Simulation summary

Crystal	Functional	Remark	Result
monoclinic ZrTe<sub>3</sub>(10-1)/cubic CaF<sub>2</sub>(110) junction	r2SCAN+rVV10	-	smallest cross-interface atomic separation 3.01 angstrom; dipole-induced potential shift at the interface 0.380 eV
orthorhombic Nb<sub>2</sub>B<sub>3</sub>(010)/orthorhombic TiSi(210) junction	r2SCAN+rVV10	-	W<sub>sep</sub> 3.60 J/m²; smallest cross-interface atomic separation 2.31 angstrom; contact potential V<sub>c</sub> -0.500 eV
hexagonal Ti(10-11)/cubic Ge(100) junction	r2SCAN+rVV10	this method failed a lab check: work of separation	W<sub>sep</sub> 3.18 J/m²
β-Ga<sub>1.25</sub>Al<sub>0.75</sub>O<sub>3</sub>/β-Ga<sub>2</sub>O<sub>3</sub> interface, coherently strained to (001)-oriented β-Ga<sub>2</sub>O<sub>3</sub>	a dielectric-dependent hybrid with spin–orbit coupling	-	ΔE<sub>c</sub> (β-Ga2O3 relative to β-Ga1.25Al0.75O3) -0.633 eV; calculated bandgap of β-Ga1.25Al0.75O3 5.71 eV; calculated bandgap of β-Ga<sub>2</sub>O<sub>3</sub> 5.04 eV